reduced-density amorphous InGaZnO4 (ρ = 5.53 g cm⁻³), Zn atom (bonded to 4 O; 3.89 Å from the defect) at interstitial H (charge -1; as H on metal; nearest metals Zn at 1.6 Å, Zn at 1.7 Å, In at 3.2 Å, In at 3.4 Å and Zn at 3.4 Å); LAK on r2SCAN geometries (remark: such values missed their lab check; a learned potential made the glass; usually not the lowest form at this charge); C_Q (e²qQ/h) of ⁶⁷Zn -27.2 MHz
amorphous In-Zn oxide (In:Zn = 1:1), Zn atom (bonded to 5 O; 2.37 Å from the defect) at interstitial H (charge -1; as a hydroxyl; nearest metals Zn at 2.4 Å, Zn at 2.4 Å, Zn at 2.5 Å, In at 2.7 Å and In at 3.0 Å); HSE06 on r2SCAN geometries (remark: such values missed their lab check; a learned potential made the glass; it may ionize in a larger cell; metals trap two of the electrons, and in HSE06 such forms are almost never as stable as charge +1); C_Q (e²qQ/h) of ⁶⁷Zn 22.8 MHz
amorphous In-Ga-Zn oxide (In:Ga:Zn = 1:3:2), Zn atom (neighbours O at 1.93, 2.04 and 2.08 Å; H at 1.58 Å; nearest metal Ga at 2.92 Å; 1.58 Å from the defect) at an O vacancy holding one H (charge -1; as H on metal; the missing O was bonded to 2 Ga and 1 Zn; nearest metals Zn at 1.9 Å, Ga at 2.0 Å, Ga at 2.7 Å, Ga at 3.2 Å and In at 3.4 Å); r2SCAN (remark: such values missed their lab check; a learned potential made the glass; metals trap two of the electrons, and in HSE06 such forms are almost never as stable as charge +1); C_Q (e²qQ/h) of ⁶⁷Zn 26.7 MHz; quadrupolar asymmetry parameter ηQ 0.75
amorphous In-Zn mixed oxide with a molar In-to-Zn ratio of 1:2, Zn atom (bonded to 5 O; 2.94 Å from the defect) at an O vacancy holding two H (charge 0; as two H on metals; the missing O was bonded to 2 In and 2 Zn; nearest metals Zn at 1.9 Å, In at 2.1 Å, In at 2.2 Å, Zn at 3.0 Å and Zn at 3.3 Å); HSE06 on r2SCAN geometries (remark: such values missed their lab check; a learned potential made the glass); C_Q (e²qQ/h) of ⁶⁷Zn -17.9 MHz